With r2SCAN, we obtain for ordered Lu2W1.5Mo1.5O12 (C2, No. 5) an E_f of -2.76 eV per atom. Calculations on MnRhPd (I4mm) with r2SCAN yield a maximum local magnetic moment of 3.81 μB, a saturation magnetic polarisation Js of 0.00 T, a magnitude of the spin polarisation of the Fermi-level density of states of 0.0 % and an energy gain of the FM state over the most stable alternative spin configuration of -212 meV per magnetic atom. With PBE, we obtain for LuSbO2S (P2/c, No. 13) a cell volume per atom of 19.5 Å^3/atom. Calculations on CsMn(CN)3 (Fm-3m, No. 225) with r2SCAN yield a maximum local magnetic moment of 4.19 μB, a saturation magnetic polarisation Js of 0.00 T and an energy gain of the FM state over the most stable alternative spin configuration of -19 meV per magnetic atom. With HSE06, we obtain for CaFe2PtO6 (C2/c, No. 15) a net spin moment of 0.00 μB per atom. Calculations on Ti2InB2 (P-6m2, No. 187) with r2SCAN yield a N_B,p(EF) of 0.012 per eV per atom of any kind. With r2SCAN, we obtain for elpasolite K2NaCoF6 a net spin moment of 0.00 μB per atom. With r²SCAN+U, we obtain for Li2NiMoO4 (C2/c) a theoretical Eg (direct) of 1.44 eV. With r2SCAN, we obtain for Cs2Ca2TeO6 (C2/m, No. 12) a cell volume per atom of 18.7 Å^3/atom. Calculations on WMoTe4 (P-6m2) with r2SCAN yield a cell volume per atom of 27.0 Å^3/atom. With r2SCAN, we obtain for Hf2RhIn8 (P4/mmm, No. 123) a bulk modulus B of 89 GPa. With r2SCAN, we obtain for ScMn6Ge4Sb2 (P6/mmm, No. 191) a cell volume per atom of 16.1 Å^3/atom. Calculations on UFeSi2 (Pnma, No. 62) with r2SCAN yield a cell volume per atom of 16.3 Å^3/atom. Calculations on Lu3PdAl5 (P-62m) with r2SCAN yield a cell volume per atom of 19.4 Å^3/atom. Calculations on Zr6SiSb2 (P-62m, No. 189) with r2SCAN yield an E_f of -0.81 eV per atom. Calculations on AgBS2 (I-42d) with PBE yield an E_f of -0.24 eV per atom. With HSE06, we obtain for GeF2 (Pbcn, No. 60) a theoretical Eg (direct) of 4.89 eV. With r2SCAN, we obtain for NaZnAs (P4/nmm, No. 129) an E_f of -0.54 eV per atom. Calculations on K2Ag4Se3 (C2/m, No. 12) with r²SCAN+rVV10 yield a theoretical energy band gap of 0.19 eV. With HSE06, we obtain for Y2BrCl5 (Pm) a theoretical Eg (direct) of 4.91 eV. Calculations on AgHgSCl (Pbam, No. 55) with r²SCAN+rVV10 yield a calculated density of 6.49 g/cm^3, an energy above the lowest-energy combination of other phases of -21 meV atom⁻¹ and a cohesive energy Ec of 2.56 eV per atom. Calculations on Sr2Bi2O2Se3 (C2/m, No. 12) with HSE06 yield a theoretical energy band gap of 1.64 eV. With r²SCAN+rVV10, we obtain for FeSBr (Pca21) a calculated density of 3.68 g/cm^3, an energy above the lowest-energy combination of other phases of 102 meV atom⁻¹ and a cohesive energy Ec of 3.69 eV per atom. Calculations on La4Zr3O12 (R3, No. 146) with HSE06 yield a theoretical energy band gap of 5.19 eV.